At the DD-RSH-CAM level, interstitial K in Al7BN8 (Cm) (an ordered alloy) (remark: the guest may have taken a host atom's site; this charge state isn't settled) shows a d_min(K–N), q = -1 of 2.39 Å and a d_min(K–N), q = -3 of 2.37 Å. According to rev-vdW-DF2, an ordered monolayer of the sulfonic acid C6H6O3S (R-SO3H → RSO3* + H*, R = phenyl, H* on a surface anion) on bare m-ZrO2(001) surface (molecular coverage 2.48 nm⁻², 2 per periodic cell) (remark: this kind of calculation missed its lab check; includes a rearrangement of the surface) has a film thickness from the topmost atom of the uncoated substrate to the topmost atom of the monolayer, ignoring hydrogen of 4.3 Å. According to rev-vdW-DF2, the reaction Sc(acac)3* → Sc(acac)2* + acac* on Al/Sc-terminated Al3Sc(111) precovered with 4.9 CH3 per nm² (2.03 nm² cell, acac: acetylacetonate) (remark: this method missed its lab check on clean surfaces' barriers; DFT didn't follow the whole path; it binds differently on the clean surface) has a transition-state energy relative to that on the clean surface, both referenced to the gas phase of 1.91 eV. According to r2SCAN ΔSCF on r2SCAN+rVV10 geometries, an O atom (in C8H24N4O3Ta; bonded to C, O and Ta) of the adsorbed product of the step O-Ta(NMe2)4* + O3 → O-Ta(NMe2)3(NMeCH2-OOOH)* (earlier: Ta(NMe2)5 binds at O-H and loses NMe2 as HNMe2) on α-cristobalite SiO2(101) with 4.9 single silanols per nm² (coverage 0.61 per nm²) (remark: not checked against measurements; the product may have lower forms) has an initial-state (IS) contribution to the O 1s core-electron binding energy (CEBE) shift from O bound to another O atom in gaseous O3 of -0.67 eV. At the DD-PBE0 on HSE06 geometries level, N on O's site next to a vacancy of O in cubic Y2O3 (Ia-3) (charge +2, spin 1/2, about C1 symmetry, nucleus: O with 4 Y at 2.24 to 2.34 Å, 3.23 Å from the atom with the most spin) shows an isotropic part of the ¹⁷O hyperfine tensor of -1.73 MHz, a uniaxial hyperfine constant b of the oxygen-17 nucleus (A∥ = a + 2b) of -1.64 MHz, an oxygen-17 quadrupole coupling constant (QCC) of -0.62 MHz and a N↑ − N↓ in the atom's Voronoi cell of 0.009 electrons. At the RPBE level, N transport along the coincidence interface of Cu(111) with Ru(0001) (surface cell ratio 13:12, misorientation 16.1°, Ru strain ε1 = -2.7%, ε2 = -2.7%) (remark: the same calculation in r2SCAN missed its lab check; an idealized interface) shows an energy penalty for interstitial occupancy by N relative to its most stable state there of 0.00 eV. According to r2SCAN, the complex formed by a Ta atom occupying a Hf lattice site and a Sc atom occupying a Hf lattice site (TaHf–ScHf) in monoclinic HfO2 (charge state 0) (remark: such values missed their lab check) has an initial-state O 1s BE shift vs. pristine bulk (one atom, 1.2 Å from defect center) of 0.16 eV, an initial-state O 1s BE shift vs. pristine bulk (one atom, 1.3 Å from defect center) of 0.34 eV, an initial-state O 1s BE shift vs. pristine bulk (one atom, 2.4 Å from defect center) of 0.59 eV, an initial-state O 1s BE shift vs. pristine bulk (one atom, 2.5 Å from defect center) of -0.30 eV, an initial-state O 1s BE shift vs. pristine bulk (one atom, 2.6 Å from defect center) of 0.10 eV and an initial-state O 1s BE shift vs. pristine bulk (one atom, 2.7 Å from defect center) of -0.15 eV. According to r2SCAN ΔSCF, a metal with a share of the trapped electrons at interstitial H (charge -1; with two electrons trapped on metals) in amorphous oxide with a metal composition of In:Ga:Zn = 2:1:3 (remark: not checked against measurements; a learned potential made the glass; most sites may ionize in a larger cell; some sites include a lasting rearrangement of the glass; most sites are probably less stable than at charge +1) has a 1-standard-deviation spread of the Zn 2p XPS chemical shift over the 12 sites at which that atom is zinc of 0.24 eV. At the HSE06 on r2SCAN geometries level, an In atom (bonded to 5 O; 3.79 Å from the defect) at interstitial H (charge -1; as H on metal; nearest metals In at 1.9 Å, In at 2.0 Å, In at 2.9 Å, In at 3.1 Å and In at 3.3 Å) in amorphous In-Zn-O with In:Zn = 5:1 (remark: such values missed their lab check, which had only other elements; a learned potential made the glass; usually not the lowest form at this charge; includes a lasting rearrangement of the glass) shows a ¹¹⁵In nuclear quadrupole coupling constant (C_Q) of 236 MHz. According to RPBE//rev-vdW-DF2, N2H4* dissociating to NH2NH* + H* on Ru(0001) at 1.3 chd/nm² (1.59 nm² cell, chd: 1,3-cyclohexadiene) (remark: not checked against measurements; the search may have missed a lower arrangement of the layer) has a surface reaction energy ΔE, each adsorbate in its own cell of -0.70 eV. According to rev-vdW-DF2, NH3 adsorbed on the θ-phase CuAl2 (101) surface, Al/Cu-terminated (surface cell area 1.41 nm²) (remark: not checked against measurements) has an E_ads per adsorbate at 0.7 nm⁻² (average, negative = bound) of -0.86 eV, an E_ads per adsorbate at 2.8 nm⁻² (average, negative = bound) of -0.73 eV, an E_ads per adsorbate at 4.3 nm⁻² (average, negative = bound) of -0.68 eV, an E_ads per adsorbate at 5.7 nm⁻² (average, negative = bound) of -0.54 eV and an E_ads per adsorbate at 6.4 nm⁻² (average, negative = bound) of -0.46 eV. At the optB88-vdW//rev-vdW-DF2 level, the CHC(O)CCHCO* fragmentation step giving CHCC(CH)O* + CO* on an Ir(100) slab (remark: the same calculation in rev-vdW-DF2 missed its lab check) shows an activation energy from the adsorbed reactant of 0.26 eV.